Calculations on HfO₂:Al,Ce (P21/c monoclinic), Al on 6.25% and Ce on 3.12% of cation sites, compensating vacancies on 1.56% of O sites (zero stress, one Hf₂₉Al₂CeO₆₃ special quasirandom structure (SQS)) with r²SCAN+rVV10 yield an Al effective coordination number of 5.2, a mean bond length of aluminum atoms of 1.931 angstrom, a Hf effective coordination number of 6.6, a mean bond length of hafnium atoms of 2.121 angstrom, a Ce effective coordination number of 6.5 and a mean bond length of cerium atoms of 2.248 angstrom.
With r²SCAN+rVV10, we obtain for sphalerite-type AlN with Li and V occupying 4.17% and 4.17% of the cation sublattice, respectively (zero stress, one Al₄₄Li₂V₂N₄₈ special quasirandom structure (SQS)) an Al effective coordination number of 3.9, a mean bond length of aluminum atoms of 1.887 angstrom, a V effective coordination number of 3.9, a mean bond length of vanadium atoms of 1.818 angstrom, a Li effective coordination number of 3.7 and a mean bond length of lithium atoms of 2.005 angstrom.
With r²SCAN+rVV10, we obtain for indium-doped wurtzite AlN (33.3% of cation sites) ((0001) growth plane, +1% biaxial strain, disorder represented by a single quasi-random Al₃₂In₁₆N₄₈ supercell) an Al effective coordination number of 4.0, a mean bond length of aluminum atoms of 1.918 angstrom, an In effective coordination number of 4.0, a mean bond length of indium atoms of 2.137 angstrom, a N effective coordination number of 3.7 and a mean bond length of nitrogen atoms of 1.960 angstrom.
With r²SCAN+rVV10, we obtain for the antipolar Pbca phase of Hf₀.₅Zr₀.₅O₂ with 6.25% of the cations replaced by Al, another 3.12% by Ge and 1.56% of the O atoms removed for charge compensation (zero stress, one Zr₁₅Hf₁₄Al₂GeO₆₃ special quasirandom structure (SQS)) an Al effective coordination number of 5.7, a mean bond length of aluminum atoms of 1.965 angstrom, a Hf effective coordination number of 6.6, a mean bond length of hafnium atoms of 2.122 angstrom, a Zr effective coordination number of 6.7 and a mean bond length of zirconium atoms of 2.142 angstrom.
Calculations on gallium-doped wurtzite Al₀.₆₇Sc₀.₃₃N (16.7% of cation sites) ((0001) growth plane, 0% biaxial strain, disorder represented by a single quasi-random Al₂₄Sc₁₆Ga₈N₄₈ supercell) with r²SCAN+rVV10 yield an Al effective coordination number of 4.0, a mean bond length of aluminum atoms of 1.905 angstrom, a Sc effective coordination number of 4.0, a mean bond length of scandium atoms of 2.075 angstrom, a Ga effective coordination number of 4.0 and a mean bond length of gallium atoms of 1.964 angstrom.
Calculations on (Mg, Hf)-codoped w-AlN with Mg on 16.7% and Hf on 16.7% of cation sites ((0001) growth plane, +1% biaxial strain, disorder represented by a single quasi-random Al₃₂Mg₈Hf₈N₄₈ supercell) with r²SCAN+rVV10 yield an Al effective coordination number of 3.9, a mean bond length of aluminum atoms of 1.909 angstrom, a Mg effective coordination number of 3.9, a mean bond length of magnesium atoms of 2.070 angstrom, a Hf effective coordination number of 4.0 and a mean bond length of hafnium atoms of 2.050 angstrom.
With r²SCAN+rVV10, we obtain for sphalerite-type AlN with Zn and Mo occupying 12.5% and 4.17% of the cation sublattice, respectively (zero stress, one Al₄₀Zn₆Mo₂N₄₈ special quasirandom structure (SQS)) an Al effective coordination number of 3.9, a mean bond length of aluminum atoms of 1.889 angstrom, a Zn effective coordination number of 3.7, a mean bond length of zinc atoms of 2.001 angstrom, a Mo effective coordination number of 3.9 and a mean bond length of molybdenum atoms of 1.864 angstrom.
Calculations on non-polar orthorhombic (Pbcn) HfO2 with Al on 12.5% of the cation sites and compensating vacancies on 3.12% of the O sites, with the dopants clustered on neighbouring sites (σ = 0, Hf₂₈Al₄O₆₂ supercell) with r²SCAN+rVV10 yield an Al effective coordination number of 4.5, a mean bond length of aluminum atoms of 1.851 angstrom, a Hf effective coordination number of 5.8, a mean bond length of hafnium atoms of 2.078 angstrom, an O effective coordination number of 2.8 and a mean bond length of oxygen atoms of 2.043 angstrom.
Calculations on wurtzite Al0.75Sc0.25N with Zn on 18.8% of the cation sites and compensating vacancies on 6.25% of the N sites (stress-free, one quasi-random Al27Sc12Zn9N45 cell) with r²SCAN+rVV10 yield an Al effective coordination number of 3.8, a mean bond length of aluminum atoms of 1.891 angstrom, a Zn effective coordination number of 3.3, a mean bond length of zinc atoms of 1.978 angstrom, a Sc effective coordination number of 4.0 and a mean bond length of scandium atoms of 2.082 angstrom.
With r²SCAN+rVV10, we obtain for vacancy-compensated Si-doped AlN in the layered hexagonal phase, kept flat, with 18.8% Si and 6.25% vacancies per cation site (zero stress, one Al₃₆Si₉N₄₈ special quasirandom structure (SQS)) an Al effective coordination number of 4.5, a mean bond length of aluminum atoms of 1.926 angstrom, a Si effective coordination number of 4.0, a mean bond length of silicon atoms of 1.791 angstrom, a N effective coordination number of 4.1 and a mean bond length of nitrogen atoms of 1.892 angstrom.
With r²SCAN+rVV10, we obtain for layered hexagonal (held flat) AlN with Sc on 8.33% of the cation sites (clamped to the wurtzite phase's (0001) plane at 0% biaxial strain, one quasi-random Al44Sc4N48 cell) an Al effective coordination number of 3.5, a mean bond length of aluminum atoms of 1.830 angstrom, a Sc effective coordination number of 4.3, a mean bond length of scandium atoms of 2.015 angstrom, a N effective coordination number of 3.5 and a mean bond length of nitrogen atoms of 1.840 angstrom.
With r²SCAN+rVV10, we obtain for orthorhombic antipolar HfO₂ (space group No. 61, Pbca) containing aluminum on 6.25% of its cation sites and charge-balancing oxygen vacancies on 1.56% of its O sites (polar-phase (001) in-plane lattice, ε∥ = -2%, this phase in its lowest-energy epitaxial orientation, single quasirandom Hf₃₀Al₂O₆₃ supercell) an Al effective coordination number of 5.6, a mean bond length of aluminum atoms of 1.962 angstrom, a Hf effective coordination number of 6.7, a mean bond length of hafnium atoms of 2.127 angstrom, an O effective coordination number of 3.4 and a mean bond length of oxygen atoms of 2.114 angstrom.
With r²SCAN+rVV10, we obtain for wurtzite Al0.75Sc0.25N with Ca on 2.08% of the cation sites and Hf on 2.08% of the cation sites (stress-free, one quasi-random Al34Sc12HfCaN48 cell) an Al effective coordination number of 4.0, a mean bond length of aluminum atoms of 1.904 angstrom, a Sc effective coordination number of 4.0, a mean bond length of scandium atoms of 2.077 angstrom, a Ca effective coordination number of 4.0 and a mean bond length of calcium atoms of 2.237 angstrom.
With r²SCAN+rVV10, we obtain for lutetium-doped wurtzite Al₀.₇₅Sc₀.₂₅N (12.5% of cation sites) (zero stress, one Al₃₀Sc₁₂Lu₆N₄₈ special quasirandom structure (SQS)) an Al effective coordination number of 4.0, a mean bond length of aluminum atoms of 1.910 angstrom, a Lu effective coordination number of 4.1, a mean bond length of lutetium atoms of 2.162 angstrom, a Sc effective coordination number of 4.0 and a mean bond length of scandium atoms of 2.089 angstrom.
With r²SCAN+rVV10, we obtain for polar orthorhombic (Pca21) HfO2 with Al on 12.5% of the cation sites and F on 6.25% of the anion sites (stress-free, one quasi-random Hf28Al4O60F4 cell) (remark: a more distorted form of the stress-free polar phase is lower) an Al effective coordination number of 5.5, a mean bond length of aluminum atoms of 1.932 angstrom, a Hf effective coordination number of 6.5, a mean bond length of hafnium atoms of 2.114 angstrom, an O effective coordination number of 3.2 and a mean bond length of oxygen atoms of 2.086 angstrom.
Calculations on HfO₂:Al,Si (P21/c monoclinic), Al on 6.25% and Si on 3.12% of cation sites, compensating vacancies on 1.56% of O sites (zero stress, one Hf₂₉Al₂SiO₆₃ special quasirandom structure (SQS)) with r²SCAN+rVV10 yield an Al effective coordination number of 5.3, a mean bond length of aluminum atoms of 1.930 angstrom, a Hf effective coordination number of 6.4, a mean bond length of hafnium atoms of 2.110 angstrom, a Si effective coordination number of 4.0 and a mean bond length of silicon atoms of 1.673 angstrom.
Calculations on cubic zinc-blende Al₀.₆₇Sc₀.₃₃N with 4.17% of the cations substituted by B (zero stress, one Al₃₀Sc₁₆B₂N₄₈ special quasirandom structure (SQS)) with r²SCAN+rVV10 yield an Al effective coordination number of 4.0, a mean bond length of aluminum atoms of 1.908 angstrom, a Sc effective coordination number of 4.0, a mean bond length of scandium atoms of 2.070 angstrom, a B effective coordination number of 3.9 and a mean bond length of boron atoms of 1.673 angstrom.
With r²SCAN+rVV10, we obtain for wurtzite-type AlN containing Si at 12.5% of cation sites and charge-balancing cation vacancies at 4.17% of cation sites (zero stress, one Al₄₀Si₆N₄₈ special quasirandom structure (SQS)) an Al effective coordination number of 4.0, a mean bond length of aluminum atoms of 1.883 angstrom, a Si effective coordination number of 3.8, a mean bond length of silicon atoms of 1.756 angstrom, a N effective coordination number of 3.8 and a mean bond length of nitrogen atoms of 1.862 angstrom.
Calculations on lanthanum-doped wurtzite Al₀.₈₃Sc₀.₁₇N (8.33% of cation sites) (zero stress, one Al₃₆Sc₈La₄N₄₈ special quasirandom structure (SQS)) with r²SCAN+rVV10 yield an Al effective coordination number of 3.9, a mean bond length of aluminum atoms of 1.912 angstrom, a La effective coordination number of 4.0, a mean bond length of lanthanum atoms of 2.312 angstrom, a Sc effective coordination number of 3.9 and a mean bond length of scandium atoms of 2.081 angstrom.
Calculations on the antipolar Pbca phase of Hf₀.₅Zr₀.₅O₂ with 3.12% of the cations replaced by La, another 3.12% by Al and 1.56% of the O atoms removed for charge compensation (zero stress, one Hf₁₅Zr₁₅LaAlO₆₃ special quasirandom structure (SQS)) with r²SCAN+rVV10 yield an Al effective coordination number of 5.6, a mean bond length of aluminum atoms of 1.964 angstrom, an O effective coordination number of 3.4 and a mean bond length of oxygen atoms of 2.131 angstrom.
Calculations on orthorhombic antipolar ZrO₂ (space group No. 61, Pbca) containing aluminum on 6.25% of its cation sites and charge-balancing oxygen vacancies on 1.56% of its O sites (polar-phase (001) in-plane lattice, ε∥ = +2%, this phase in its lowest-energy epitaxial orientation, single quasirandom Zr₃₀Al₂O₆₃ supercell) with r²SCAN+rVV10 yield an Al effective coordination number of 4.8, a mean bond length of aluminum atoms of 1.916 angstrom, a Zr effective coordination number of 6.7, a mean bond length of zirconium atoms of 2.157 angstrom, an O effective coordination number of 3.3 and a mean bond length of oxygen atoms of 2.136 angstrom.
Calculations on zinc blende AlN with La on 16.7% of the cation sites (stress-free, one quasi-random Al40La8N48 cell) with r²SCAN+rVV10 yield an Al effective coordination number of 3.9, a mean bond length of aluminum atoms of 1.914 angstrom, a La effective coordination number of 4.0, a mean bond length of lanthanum atoms of 2.337 angstrom, a N effective coordination number of 3.5 and a mean bond length of nitrogen atoms of 1.922 angstrom.
With r²SCAN+rVV10, we obtain for wurtzite Al0.75Sc0.25N with Zr on 6.25% of the cation sites and compensating vacancies on 2.08% of the cation sites ((0001) film at -2% biaxial strain, one quasi-random Al32Sc12Zr3N48 cell) an Al effective coordination number of 4.0, a mean bond length of aluminum atoms of 1.888 angstrom, a Sc effective coordination number of 4.0, a mean bond length of scandium atoms of 2.064 angstrom, a Zr effective coordination number of 4.4 and a mean bond length of zirconium atoms of 2.091 angstrom.
With r²SCAN+rVV10, we obtain for hexagonal wurtzite Al₀.₆₇Sc₀.₃₃N having Zn on 12.5% of its cation sites and compensating vacancies on 4.17% of its N sites (zero stress, one Al₂₆Sc₁₆Zn₆N₄₆ special quasirandom structure (SQS)) an Al effective coordination number of 3.9, a mean bond length of aluminum atoms of 1.898 angstrom, a Sc effective coordination number of 4.0, a mean bond length of scandium atoms of 2.091 angstrom, a Zn effective coordination number of 3.1 and a mean bond length of zinc atoms of 1.974 angstrom.
With r²SCAN+rVV10, we obtain for wurtzite AlN with In on 16.7% of the cation sites ((0001) film at +2% biaxial strain, one quasi-random Al40In8N48 cell) an Al effective coordination number of 4.0, a mean bond length of aluminum atoms of 1.919 angstrom, an In effective coordination number of 4.0, a mean bond length of indium atoms of 2.135 angstrom, a N effective coordination number of 3.8 and a mean bond length of nitrogen atoms of 1.937 angstrom.
Calculations on AlN, layered hexagonal, buckling suppressed by constraint, In dopant on 50% of cation sites (zero stress, one Al₂₄In₂₄N₄₈ special quasirandom structure (SQS)) with r²SCAN+rVV10 yield an Al effective coordination number of 4.0, a mean bond length of aluminum atoms of 1.960 angstrom, an In effective coordination number of 4.4, a mean bond length of indium atoms of 2.173 angstrom, a N effective coordination number of 3.9 and a mean bond length of nitrogen atoms of 2.043 angstrom.
Calculations on rock salt AlN with Be on 6.25% of the cation sites and compensating vacancies on 2.08% of the N sites (stress-free, one quasi-random Al45Be3N47 cell) with r²SCAN+rVV10 yield an Al effective coordination number of 5.9, a mean bond length of aluminum atoms of 2.010 angstrom, a Be effective coordination number of 3.6, a mean bond length of beryllium atoms of 1.838 angstrom, a N effective coordination number of 5.8 and a mean bond length of nitrogen atoms of 2.002 angstrom.
Calculations on AlN, layered hexagonal, buckling suppressed by constraint, In dopant on 8.33% of cation sites (in-plane cell vectors of the wurtzite phase's (0001) plane scaled by +2% biaxial strain, one special quasi-random Al₄₄In₄N₄₈ cell) with r²SCAN+rVV10 yield an Al effective coordination number of 3.8, a mean bond length of aluminum atoms of 1.869 angstrom, an In effective coordination number of 4.3, a mean bond length of indium atoms of 2.087 angstrom, a N effective coordination number of 3.7 and a mean bond length of nitrogen atoms of 1.878 angstrom.
With r²SCAN+rVV10, we obtain for wurtzite Al0.67Sc0.33N with Si on 18.8% of the cation sites and compensating vacancies on 6.25% of the cation sites (stress-free, one quasi-random Al20Sc16Si9N48 cell) an Al effective coordination number of 3.9, a mean bond length of aluminum atoms of 1.897 angstrom, a Sc effective coordination number of 4.0, a mean bond length of scandium atoms of 2.081 angstrom, a Si effective coordination number of 3.9 and a mean bond length of silicon atoms of 1.767 angstrom.
With r²SCAN+rVV10, we obtain for (Zn, Hf)-codoped w-AlN with Zn on 8.33% and Hf on 8.33% of cation sites (zero stress, one Al₄₀Zn₄Hf₄N₄₈ special quasirandom structure (SQS)) an Al effective coordination number of 4.0, a mean bond length of aluminum atoms of 1.894 angstrom, a Zn effective coordination number of 3.9, a mean bond length of zinc atoms of 2.035 angstrom, a Hf effective coordination number of 4.0 and a mean bond length of hafnium atoms of 2.037 angstrom.
Calculations on O-substituted wurtzite Al₀.₇₅Sc₀.₂₅N (anion-site fraction 6.25%) with compensating cation vacancies (cation-site fraction 2.08%) ((0001) growth plane, -3% biaxial strain, disorder represented by a single quasi-random Al₃₅Sc₁₂N₄₅O₃ supercell) with r²SCAN+rVV10 yield an Al effective coordination number of 4.0, a mean bond length of aluminum atoms of 1.872 angstrom, a Sc effective coordination number of 4.0, a mean bond length of scandium atoms of 2.046 angstrom, a N effective coordination number of 3.8 and a mean bond length of nitrogen atoms of 1.902 angstrom.
Calculations on gadolinium-doped wurtzite Al₀.₆₇Sc₀.₃₃N (12.5% of cation sites) (zero stress, one Al₂₆Sc₁₆Gd₆N₄₈ special quasirandom structure (SQS)) with r²SCAN+rVV10 yield an Al effective coordination number of 3.9, a mean bond length of aluminum atoms of 1.917 angstrom, a Sc effective coordination number of 4.0, a mean bond length of scandium atoms of 2.099 angstrom, a Gd effective coordination number of 4.2 and a mean bond length of gadolinium atoms of 2.259 angstrom.